First-principles data

Within r²SCAN+rVV10, the reaction Ge-Se + NH3 → Ge-NH2 + H-Se of one molecule with one Ge-Se bond in non-crystalline GeSe2 (prior to gas exposure, at one typical 2.4 Å bond between the Ge to be attacked (bound to 4 Se) and the leaving Se (bound to 2 Ge, bond angle 101°)) (remark: a learned potential made the glass) is found to have a Bader charge on the attacked Ge atom of 0.99 e and a Bader charge of the leaving selenium of -0.55 e.